Computed values

## a-SiO2 with an OH site density of 4.1 sites/nm², reaction O-H* + Mo(NtBu)2(NMe2)2 → O-Mo(NtBu)2(NMe2)* + HNMe2 (Mo(NtBu)2(NMe2)2 = bis(tert-butylimido)bis(dimethylamido)molybdenum) at a full inhibitor layer of acetic acid (bound by AcOH + OH* → C2H3O2* + H2O; 3.4 per nm²), less one molecule per cell,, 1.45 nm² cell
r2SCAN+rVV10 results
remark: not checked against measurements; one patch of a glass that a learned potential made; the slab has a lower form
adsorbed-product state energy with respect to the isolated reactants: -1.46 eV

## clean Si(001)-(2×1) with rebonded SB steps, reaction SiHCl3(g) → SiCl3* + H* (dissociative adsorption) at two neighbouring rebonded atoms at a step's foot (bare Si and bare Si), 4.73 nm² cell
rev-vdW-DF2//r2SCAN+rVV10 results
remark: not checked against measurements; a structure isn't fully relaxed; its electronic state is in doubt; the steps were kept buckled, though a level form with spins is lower in some methods
overall reaction energy, from the separated reactants to the product: -2.42 eV

## C6* (chain) → CCCC* + C2* on Rh(211), chain-C6: a chain of bare carbon atoms
r2SCAN+rVV10//rev-vdW-DF2 results
remark: the same calculation in rev-vdW-DF2 missed its lab check; the slab's lower magnetic state isn't used
activation barrier relative to the adsorbed reactant: 0.96 eV

## *HCOO → *HCO + *O over Ru(0001)
optB88-vdW//rev-vdW-DF2 results
remark: the same calculation in rev-vdW-DF2 missed its lab check
activation barrier relative to the adsorbed reactant: 0.96 eV

## gaseous TiCl3(NHtBu), name: (tert-butylamido)trichlorotitanium
binary-encounter-Bethe (BEB) theory on Hartree-Fock orbitals with an ωB97M-V threshold results
remark: not checked against measurements; Hartree-Fock's electronic state may differ from DFT's
σ_max (total electron-impact ionization): 23.9 Å²
electron energy at the peak of the ionisation cross section: 76 eV

## wurtzite aluminium nitride [P6_3mc], Mn_i, charge +1, no free-carrier scattering, 1e20 defects/cm³
HSE06 (partly with r2SCAN force constants) + T-matrix and Boltzmann transport results
remark: the same calculation in r2SCAN missed its lab check on dopants that give free carriers; the defect's scattering is probably a little low
⟨τph-def⁻¹⟩ at 2 THz (IFC perturbation only): 0.15 ns⁻¹
⟨τph-def⁻¹⟩ at 3 THz (IFC perturbation only): 0.73 ns⁻¹
⟨τph-def⁻¹⟩ at 4 THz (IFC perturbation only): 2.1 ns⁻¹
⟨τph-def⁻¹⟩ at 6 THz (IFC perturbation only): 16 ns⁻¹
⟨τph-def⁻¹⟩ at 8 THz (IFC perturbation only): 83 ns⁻¹
⟨τph-def⁻¹⟩ at 12 THz (IFC perturbation only): 91 ns⁻¹

## Cl_S point defect in suspended monolayer 1T-SnS2
r2SCAN+rVV10 results
remark: depends on the cell's size; a lower bound, as the guest's own compounds aren't counted; not checked against measurements
formation energy at q = 0 under tin-rich conditions with Cl2 gas as the chlorine source: -1.00 eV
formation energy at q = 0 under sulfur-rich conditions with Cl2 gas as the chlorine source: -0.31 eV

## neutral Ga–Sb bond hydrolysis in GaCl2(H2O)–SbH2 (GaSb cluster model) in water, 3 further explicit waters, in pure water, hydrolysis
ωB97M-V/C-PCM//B3LYP-D4 results
remark: this method missed its lab check; includes the metal's uptake of water; the metal may hold too few waters
Gibbs free energy of the reactant complex relative to the separated reactants at 25 °C: -7.4 kJ/mol
ΔG(TS1) vs. separated reactants (H transfer, 25 °C): 101.3 kJ/mol
free energy ΔG of the uncleaved intermediate (no group other than water added to the metal) measured from the separate reactants at 25 °C: 82.8 kJ/mol
Gibbs energy of the Ga–Sb cleavage transition state (TS2) at 25 °C measured from the reactants at infinite separation: 75.2 kJ/mol
relative Gibbs energy of the post-reaction complex (25 °C, separated reactants as zero): 16.3 kJ/mol

## InGaZnO4 in a low-density amorphous state at 4.75 g/cm³, O atom (bonded to 3 Ga; 2.81 Å from the defect) at interstitial H (charge -1; as H on metal; nearest metals Ga at 1.5 Å, Ga at 3.6 Å, Ga at 3.6 Å and Zn at 3.9 Å)
HSE06 on r2SCAN geometries results
remark: such values missed their lab check; a learned potential made the glass; usually not the lowest form at this charge
nuclear quadrupole coupling constant C_Q of ¹⁷O: 5.73 MHz

## bare monoclinic HfO2(001), surface Hf atom (bonded to 6 O, and to Cl of the adsorbate; 1.0 Å below the adsorbate-free surface's top heavy atom) beside reacted MoO2Cl2 (split into ClMoO2 (on Hf and O) and Cl (on Hf)), coverage 0.95 per nm²
r2SCAN+rVV10 results
remark: the surface is metastable, as it has a lower form; other products may be lower
shortest Hf–O bond: 1.96 Å
d_max(Hf–O): 2.26 Å
surface–adsorbate Hf–Cl bond length: 2.55 Å

## adsorbate-free Mo (110) facet, Cl atom (bonded to Si) of intact adsorbed SiCl4, coverage 0.89 per nm²
RPBE ΔSCF on r2SCAN+rVV10 geometries results
remark: its lab check passed, but had no case like this; at best metastable, as a reacted form is lower; a charge-transfer final state, so the main line may lie higher
Cl 2p3/2 core-level binding energy (CLBE, Fermi-level reference, aligned to one measured peak): 200.65 eV

## interstitial La atom in a-SiO2 with an OH:Si ratio of 1:6, charge +2, Fermi level at mid-gap, mean over cells' lowest sites
DD-PBE0 on r2SCAN geometries results
remark: not checked against measurements; the glass is a bond-switching model; charge or spin leaves the guest in some cells
solution energy with a gas-phase La atom as reference: -6.37 eV

## gaseous [Zn(OEt)2]2
PBE0-D3(BJ) results
permanent electric dipole moment: 1.58 D
HOMO eigenvalue: -6.95 eV
calculated HOMO–LUMO gap: 6.20 eV
zero-point energy (ZPE): 738.0 kJ/mol
standard entropy S° at 298 K: 645 J/(mol K)
harmonic IR peak position of the most intense band: 1157 cm-1

## one Al atom adsorbed on freestanding graphene with an SW defect
RPBE on r2SCAN+rVV10 geometries results
remark: the same calculation in r2SCAN+rVV10 missed its lab check
binding strength at the deepest site, measured from the isolated atom (positive if bound): 1.22 eV
energy of the transition state for crossing the sheet, with the free atom as zero: 3.19 eV
most favorable site energy, adatom on the perfect sheet as reference: -0.57 eV
ETS for penetration vs. adatom on the pristine sheet: 3.84 eV

## amorphous indium-gallium oxide (3:1 In:Ga), O atom (bonded to 4 In; 3.23 Å from the defect) at interstitial H (charge +1; as a hydroxyl; nearest metals Ga at 2.4 Å, In at 2.5 Å, Ga at 2.5 Å, In at 2.6 Å and In at 3.3 Å)
r2SCAN results
remark: such values missed their lab check; a learned potential made the glass
nuclear quadrupole coupling constant C_Q of ¹⁷O: 3.14 MHz
ηQ: 0.49

## gaseous In(hfac)(Me)2, from the crystal with space group I41/a, 8 formula units per primitive cell, an ordered model of a disordered crystal
rev-vdW-DF2 results
remark: a free molecule has an imaginary mode
dipole moment magnitude: 2.93 D
mean In-O bond length: 2.250 Å
mean In-C bond length: 2.142 Å

## the gas-phase reaction Mo(C6H6)2 → Mo(C6H6) + C6H6
CCSD(T)//PBE0-D3(BJ) results
remark: not checked against measurements
molar enthalpy of reaction at 298 K: 364.7 kJ/mol

## NiAs-type AuSn
r2SCAN results
remark: not checked against measurements
electron-phonon mass enhancement parameter λ: 0.541
λtr (∥ a): 0.540
λtr along the c axis: 0.634
ω_log: 6.71 meV

## amorphous Si3N4 with 4.3 NH2 and 4.3 NH per nm², reaction Mo(cht)(CO)3 → Mo(cht)(CO)2* + CO (Mo(cht)(CO)3 = tricarbonyl(cycloheptatriene)molybdenum) at a full inhibitor layer of acetic acid (bound by AcOH + NH2* → C2H3O2* + NH3; 4.3 per nm²), less one molecule per cell,, 1.16 nm² cell, gas at 10 Pa
transition-state theory on ωB97M-V//r2SCAN+rVV10 results
remark: not checked against measurements; its edge-sharing tetrahedra may be unusually reactive; one patch of a glass that a learned potential made; the slab has a lower form; with estimated vibrations
common logarithm of the net per-site reaction rate in s⁻¹ at 150 °C, competition from other reactions ignored: -7.8
common logarithm of the net per-site reaction rate in s⁻¹ at 250 °C, competition from other reactions ignored: -6.6
common logarithm of the net per-site reaction rate in s⁻¹ at 350 °C, competition from other reactions ignored: -5.8

## ordinary oxygen site in the vicinity of the interface of amorphous SiO2 on amorphous InGaZnO4, 2.2 Å into the amorphous InGaZnO4 from interface 2, total charge +1, reaction: O-H → H on another O, sought towards the channel's middle
r2SCAN + transition-state theory with a kT/h prefactor results
remark: one path at one site in one model; the products have a lower arrangement; not checked against measurements
log10 of the ZPE-corrected reverse rate constant in s⁻¹ at 125 °C: 9.0
log10 of the ZPE-corrected reverse rate constant in s⁻¹ at 400 °C: 10.8

## bare (110) face of tungsten, reaction Hf(OiPr)4 → C12H27HfO4* + H* (by C-H scission; Hf(OiPr)4 = tetraisopropoxohafnium) at a full inhibitor layer of (dimethylamino)trimethylsilane (bound by SiMe3(NMe2) → SiC5H14N* + ½ H2; 2.0 per nm²), 1.48 nm² cell
optB88-vdW//r2SCAN+rVV10 results
remark: not checked against measurements; an unconfirmed saddle; the inhibitors move aside, over an unknown barrier
ETS relative to the separated reactants: 0.35 eV
activation energy from the adsorbed state: 1.44 eV
shift of the transition-state energy by the inhibitor, inhibited less uninhibited surface, each at its best site: 3.22 eV

## IrAl [Pm-3m], freestanding 0.64-nm-thick (110)-oriented thin film, 3 atomic layers
r2SCAN results
electronic density of states at the Fermi energy, N(EF): 0.515 states/(eV atom)

## Al(CH3CH(CH2)CH3)3* decomposition to Al(CH3CH(CH2)CH3)2* and CH3CH(CH2)CH3* on the Al/Ni-terminated (110) surface of NiAl
RPBE//rev-vdW-DF2 results
TS energy vs. gas-phase reactant: 0.86 eV

## gas-phase reaction P(tBu)3 → P(tBu)2 + tBu
a collision-limit estimate on ωB97M-V//PBE0-D3(BJ) results
remark: not checked against measurements
log10 of the upper limit to the high-pressure-limit rate constant (s⁻¹) at 200 °C: -3.2
log10 of the upper limit to the high-pressure-limit rate constant (s⁻¹) at 300 °C: 1.1
log10 of the upper limit to the high-pressure-limit rate constant (s⁻¹) at 400 °C: 4.1